First-principles data

Q: What does r²SCAN give for ordered Sr0.5Ca0.5O (R-3m)?
A: The lattice constant a is 3.526 Å, the lattice constant c is 17.33 Å, the density is 4.264 g/cm³, the mean distance to the nearest neighbour is 2.473 Å and the shortest distance from Ca to another atom is 2.449 Å.

Q: What does r²SCAN give for Ir2 Pd3 Ru1 Zn6 (Cmmm)?
A: The density is 12.12 g/cm³, the mean distance to the nearest neighbour is 2.595 Å, the lattice constant a is 4.262 Å, the lattice constant b is 12.79 Å, the lattice constant c is 6.019 Å and the mean distance from Ir to its 8 nearest neighbours is 2.590 Å.

Task: estimate the GGA-PBEsol result for Ge4 Sc1 Zr1 (F-43m).
Answer: lowest optical phonon at the zone centre (negative if imaginary) -66.47 cm⁻¹

Task: estimate the GGA-PBEsol result for F6 Ni1 Sr1 (R-3) (remark: without LO-TO splitting).
Answer: highest zone-center phonon 636 cm-1

Q: What does GW (G₀W₀@r2SCAN) give for As4 Ge2 K3 Rb1 (Cm)?
A: The theoretical band gap is 2.0 eV.

Q: What does r²SCAN give for La1 Si2 Y1 (Amm2) (in the CaLaSi2 lattice)?
A: The resistivity at 300 K is 50 μΩ cm.

Task: estimate the HSE result for Cu1 La1 Sn1 (F-43m) (remark: doubtful: it includes the strain energy of another functional's geometry).
Answer: formation energy -0.7 eV/atom

Task: estimate the HISS result for Co1 Cu2 I4 (I-42m).
Answer: hole mass (harmonic mean over directions) 0.801 m_e and largest spin moment on one atom 2.691 μB

Q: What does r²SCAN give for Cu3 Nb2 Ni3 Ru3 Ta1 (P-1)?
A: The density is 10.87 g/cm³, the mean distance to the nearest neighbour is 2.573 Å, the lattice constant a is 5.157 Å, the lattice constant b is 5.310 Å, the lattice constant c is 6.512 Å and the mean distance from Nb to its 12 nearest neighbours is 2.659 Å.

Task: estimate the PET-OMat-S (machine-learned potential) result for Al5 Cu1 Rh4 (P4/mmm) (remark: without LO-TO splitting).
Answer: highest zone-center phonon 386 cm-1

Q: What does MS2 give for La2 Rh1 (R-3m) ((0001) in-plane biaxial strain of -2.4%)?
A: The density of states within about 0.2 eV of the Fermi level is 1.039 states/eV per atom and the mean Fermi velocity is 3.456 10⁵ m/s.

Q: What does r2SCAN0+SOC give for MgSnO3 (Pnma)?
A: The theoretical smallest direct gap is 5.524 eV.

Task: estimate the rev-vdW-DF2 result for O2 Sr1 Tl2 (R-3m).
Answer: bulk modulus 36 GPa

Task: estimate the r2SCAN+D3(BJ) result for Sr3Sc2Li2O5Se2 (I4/mmm) (remark: without LO-TO splitting).
Answer: highest zone-center phonon 768 cm-1

Q: What does GGA-PBEsol give for Au1 H5 Rb2 (I4mm) (in the Cs2AuH5 lattice) (remark: without LO-TO splitting)?
A: The highest zone-center phonon is 2023 cm-1.

Task: estimate the r²SCAN result for Fe4 Nb1 Pd1 (F-43m).
Answer: magnetic moment 1.5 μB/atom